Task: estimate the HSE06 result for Si on Hf's site next to Si on Hf's site in HfZrO4 (Pc) (polar orthorhombic phase, Hf and Zr in alternate (001) planes, charge +1, spin 1/2, about C1 symmetry, nucleus: Si with 4 O at 1.64 to 1.67 Å, part of the defect, 2.88 Å from the atom with the most spin) (remark: a lower, rearranged state exists; the isotropic part lacks core polarization).
Answer: isotropic ²⁹Si hyperfine parameter A_iso 2.59 MHz and ²⁹Si dipolar hyperfine coupling T (A∥ = a_iso + 2T) -0.37 MHz

Task: estimate the rev-vdW-DF2 result for solid C6H18Cl2NSbSi2 (SMILES C[Si](C)(C)[N]([Sb]([Cl])[Cl])[Si](C)(C)C) (molecular lattice, space group P32, primitive-cell Z = 9).
Answer: D_calc 1.702 g cm⁻³, lattice constant a 23.625 Å and lattice constant c 6.413 Å

Q: What does r2SCAN+rVV10 give for the band of the Si-O stretch of O bonded to Hf and Si (mixed with the Hf-O stretch of O bonded to Hf and Si; one mode per cell) at the reacting site before the step O-Hf(C5H5)(NMe2)2* → O-HfH(C5H5)(NMe2)* + MeN=CH2 (earlier: HfCp(NMe2)3 binds at O-H and loses NMe2 as HNMe2) on α-cristobalite SiO2(101) with 4.9 single silanols per nm² (1.6 nm² cell)?
A: The ⟨d⟩ of the stretching bonds is 1.598 angstrom, the interatomic force constant along the bond axis, from the Cartesian Hessian is 27.9 eV/Å² and the band composition (share of the assigned motion) is 74 %.

Q: What does G0W0@ωB97X-D3(BJ)//ωB97X-D3(BJ) give for gaseous Te(OH)2 (name: dihydroxotellurium) (remark: not checked against measurements)?
A: The EB of occupied level 8 (numbered from the HOMO, degenerate levels grouped) is 20.5 eV and the EB of occupied level 9 (numbered from the HOMO, degenerate levels grouped) is 31.1 eV.

Q: What does RPBE on rescaled r2SCAN geometries give for an excess nitrogen atom in a-Ru37Ta37N26 (in one cell, at the most stable site, with nearby atoms Ta 1.97, Ta 2.02, Ta 2.04, Ru 2.24, Ru 2.27 Å away, without zero-point energy) (remark: not checked against measurements; a learned potential made the glass)?
A: The solution energy per atom at the most stable site relative to N2 gas is -0.55 eV.

Task: estimate the r2SCAN+rVV10//rev-vdW-DF2 result for the Langmuir–Hinshelwood step TiBr4* + H* → TiBr3* + HBr* on H-precovered (17.1 H per nm²), Al-terminated Al3Ti(110) (surface cell area 1.4 nm²) (remark: the same calculation in rev-vdW-DF2 missed its lab check on clean surfaces' barriers; the barrier may be too high, as the path starts above the reactants' lowest state; the layer rearranges into a higher form than its reference, and a lower one may exist; the search may have missed a lower arrangement of the layer).
Answer: ETS − EIS, with the reactants adsorbed separately as the initial state 2.94 eV

Q: What does HSE06 give for an O vacancy close to the interface between SiO2 and 4H-SiC(11-20) (3.2 Å into the amorphous SiO2 from interface 1, total charge 0, reaction: Si-Si + H2 → Si-H + H-Si) (remark: one path at one site in one model; may include a change elsewhere in the stack; not checked against measurements)?
A: The energy of the reaction-path starting point relative to the neutral site and H2 at infinite separation is 0.11 eV, the energy of the transition state with respect to the neutral site plus free H2 is 2.75 eV and the FS energy referenced to the separated reactants, neutral site and gas-phase H2 is -0.05 eV.

Q: What does HSE06 give for near-interface V_Ga, fully strained (pseudomorphic) Al0.25Ga0.75N on GaN(0001) (4.2 Å deep on the Al0.25Ga0.75N side of interface 1 with Ga-polar (0001) GaN, 4 N neighbours) (remark: one site in one model; this method missed its lab check)?
A: The Et − Ev (-1/-2), Al0.25Ga0.75N is 1.94 eV, the conduction band minimum of Al0.25Ga0.75N minus the (-1/-2) charge transition level is 1.77 eV, the Et − Ev (-2/-3), GaN is 2.18 eV, the conduction band minimum of GaN minus the (-2/-3) charge transition level is 1.03 eV, the Et − Ev (-2/-3), Al0.25Ga0.75N is 2.36 eV and the conduction band minimum of Al0.25Ga0.75N minus the (-2/-3) charge transition level is 1.36 eV.

Task: estimate the HSE06 result for Si on In's site next to Zn on Ga's site in CuAu-I ordered InGaAs2 (P-4m2) (an ordered alloy, in its lowest form at each charge) (remark: not checked against measurements).
Answer: relaxation volume ΔV_rel of the 0 charge state -15.7 Å^3, rate of change of formation energy with (001) in-plane biaxial tensile strain at charge 0 44 meV/% and slope of the formation energy with tensile strain under uniaxial stress along [100] of the tetragonal cell, charge 0 22 meV/%

Task: estimate the r2SCAN+rVV10 result for one He atom in amorphous phase of TiSi2O6 (at one cell's bottleneck, in a ring of 1 Ti, 7 Si and 8 O atoms, centred 1.73 Å from the nearest atom of the undisturbed glass, closest contact He to O 2.40 Å, at the transition state) (remark: a learned potential made the glass).
Answer: QTAIM charge of He -0.02 e, Δr_max of the host atoms 0.97 angstrom and E_strain (glass) 0.08 eV

Task: estimate the harmonic transition-state theory on r2SCAN+rVV10//rev-vdW-DF2 result for the elementary step SiH2Cl2* → SiH2Cl* + Cl* on NiSi(111) (Ni/Si termination, CH2CHCH2 precoverage 1.7 nm⁻²) (surface cell area 1.16 nm²) (remark: the same calculation in rev-vdW-DF2 missed its lab check on clean surfaces' barriers; any barrier to entering the layer is left out; the saddle is mainly another motion than the bond's breaking).
Answer: log10 of the unblocked reaction probability per gas-surface encounter at 300 °C (no blocking by the layer) -0.7

Q: What does PBEsol ΔSCF on r2SCAN+rVV10 geometries give for a Cl atom (bonded to 3 Pt of the surface) of reacted HCl (split into Cl (on Pt) and H (on Pt)) on bare Pt(111) slab (coverage 0.94 × 10¹⁴ cm⁻²) (remark: not checked against measurements; other products may be lower)?
A: The Cl 2p3/2 BE shift (after adding the work function of the surface without adsorbates, reference: Cl attached to H in HCl vapor) is -2.96 eV.

Task: estimate the r2SCAN+rVV10 result for a PbTiO3(001) thin-film capacitor (polar tetragonal P4mm phase) with VN(001) electrodes at zero bias (short circuit) (16 cation planes thick, ending in TiO2 below and PbO above, rock-salt VN strained to fit the film, abrupt single-domain model, polarized away from the top interface, planes counted from the interface that the polarization points away from) (remark: not checked against measurements; the electrode is strained by up to 5.3%).
Answer: N(EF) in cation plane 7 0.0039 per eV per cation, N(EF) in cation plane 8 0.35 per eV per cation, N(EF) in cation plane 9 0.0044 per eV per cation, N(EF) in cation plane 10 0.42 per eV per cation, N(EF) in cation plane 11 0.0055 per eV per cation and N(EF) in cation plane 12 0.55 per eV per cation

Task: estimate the r²SCAN result for an O atom (bonded to 3 In and 1 Zn; 1.71 Å from the defect) at an O vacancy holding two H (charge +2; as one H on metal and a hydroxyl; the missing O was bonded to 4 In; nearest metals In at 1.9 Å, In at 2.4 Å, In at 2.5 Å, In at 2.9 Å and Zn at 3.5 Å) in amorphous In-Zn oxide (In:Zn = 2:1) (remark: such values missed their lab check; a learned potential made the glass; the sign means little, as η is near 1).
Answer: C_Q(¹⁷O) -1.48 MHz and ηQ 0.92

Task: estimate the RPBE//rev-vdW-DF2 result for WO2* on Si-terminated tetragonal WSi2(112) with O* preadsorbed at 12.1 nm⁻² (surface cell area 1.24 nm²) (remark: the same calculation in rev-vdW-DF2 missed its lab check on clean surfaces; the surface itself rearranges; the layer rearranges into a higher form than its reference, and a lower one may exist; an adsorbed state may be short-lived; may include a further rebuilding of the surface; the clean surface was searched harder than the layer).
Answer: ΔE_ads relative to the clean surface (positive = weaker adsorption) 1.24 eV

Q: What does RPBE on rescaled rev-vdW-DF2 geometries give for N diffusion into the stepped Rh(211) surface (1.4 N nm⁻², initial state: lowest-energy site ≤ 2.15 Å deep, final state: lowest-energy site 2.15–4.3 Å deep) (remark: not checked against measurements; not the effective barrier, as the route passes a lower minimum that would trap the atom)?
A: The transition-state energy relative to the initial state, excluding zero-point energy is 2.14 eV.

Task: estimate the HSE06-D3(BJ)//r2SCAN+rVV10 result for the etch step (*Br)2(*O)2(*OH)Zn → the surface without it + ZnBr2(g) (ZnBr2 leaving; once the site has reacted with 2 HBr) on clean w-ZnO(10-10) (1.34 nm² surface cell) (remark: not checked against measurements).
Answer: net reaction energy after product desorption 3.21 eV and energy change on desorption of the gaseous product 3.05 eV

Q: What does PBEsol on r2SCAN+rVV10 geometries give for a shorted capacitor of polar (Pca21) Hf0.5Zr0.5O2 (001) between RuAl(110) electrodes (8 cation planes thick, ordered alloy, CsCl-type RuAl strained to fit the film, abrupt single-domain model, polarization counted from cubic fluorite, with 1/2 O removed and 1/2 F added for each outermost cation at its top interface) (remark: not checked against measurements)?
A: The ΔΦBn (mean of top and bottom interfaces, up minus down polarization) is 0.32 eV and the excess energy of the P↑ state over the P↓ state is -0.24 J/m2.

Q: What does r2SCAN+rVV10 give for the etch step Cl(g) → Cl (on the site's own Si), with the surface's Ge-Si parted (the first reaction of Cl• near the Si-Si back bond of (*Ge)(*Si)SiCl2; once the site has reacted with 1 Cl2; Ge in place of one of the site's Si neighbours) on chlorine-passivated Si(100)-2×1 surface with one chlorine atom on each dimer atom (1.18 nm² surface cell) (remark: this method missed its lab check on barriers; another bond may react more easily; includes the strain of a crowded layer; semilocal DFT tends to lower or remove radicals' barriers)?
A: The barrier height ΔE‡ above the adsorbed pre-reaction complex is 0.08 eV and the back-reaction barrier is 2.30 eV.

Q: What does PBEsol give for an α-In2Se3-type monolayer of In2Se3 (in a form with sixfold metals and the middle anion off-centre, on its own relaxed lattice) (remark: not checked against measurements)?
A: The total energy minus that of the polar structure is -27.18 meV per 5-atom cell.

Q: What does optB86b-vdW on r2SCAN geometries give for Ta migration by the vacancy mechanism in Nb2N (P-31m) (on Nb's site, paired with a vacancy of Nb) (remark: not checked against measurements; activation energies built on it missed their lab check)?
A: The migration energy in the (001) plane is 3.38 eV, the upper bound on the 3D migration barrier is 4.04 eV and the maximum saddle-point energy of the dopant-moving jumps, with the lowest dopant–vacancy pair as zero is 3.38 eV.

Task: estimate the RPBE on r2SCAN geometries result for vacancy-mediated iron diffusion in TiAlN2 (I41/amd) (ordered alloy, substitutional on the N site, paired with a N vacancy) (remark: the same calculation in r2SCAN missed its lab check; a lower path may be missing; diffusion in real samples may be far faster).
Answer: Ea for diffusion, equilibrium cv, vs. N2 5.15 eV

Task: estimate the PBEsol on HSE06 geometries result for a defect pair of hafnium-site magnesium and hafnium-site tungsten in m-HfO2 (charge +1, spin 1/2, about C1 symmetry, nucleus: O with 3 Hf at 2.03 to 2.14 Å, 2.79 Å from the atom with the most spin) (remark: this charge is never the stable one).
Answer: isotropic ¹⁷O HFCC -4.49 MHz, anisotropic ¹⁷O hyperfine coupling constant b (A∥ = a + 2b) -10.3 MHz, ¹⁷O quadrupolar coupling constant CQ -1.26 MHz and spin density integrated over the atom's Voronoi cell 0.065 electrons

Q: What does PBEsol give for a foreign Mg atom on the (111) crystal face of Cu (Fm-3m) (unreconstructed vicinal (332) surface, close-packed B-type steps (triangular microfacet), terrace width 11.7 Å, Mg adatom in an fcc hollow site on the terrace, one per 7.6 Å of step length) (remark: not checked against measurements; on a coarse k-mesh)?
A: The energy above the most favorable adatom position on the terrace is 0.02 eV.